Computed values

Task: estimate the SG4 result for a (110)-oriented film of Sc2Au3Ag intermetallic (approx. thickness 12 Å, Zn instead of the outermost Ag).
Answer: density of states within about 0.2 eV of the Fermi energy 0.493 states/eV per atom

Task: estimate the vdW-DF2 result for Pt5Zn4Ga intermetallic (space group #123).
Answer: density of states within about 0.2 eV of the Fermi energy 0.240 states/eV per atom

Q: What does HSE06 give for Au2In intermetallic (space group #140)?
A: The density of states within about 0.2 eV of the Fermi energy is 0.239 states/eV per atom.

Q: What does LDA (VWN) give for the (10-10) facet of Y3IrAu2In3 intermetallic (space group #189) (film 19.8 angstroms in thickness)?
A: The density of states within about 0.2 eV of the Fermi energy is 0.769 states/eV per atom.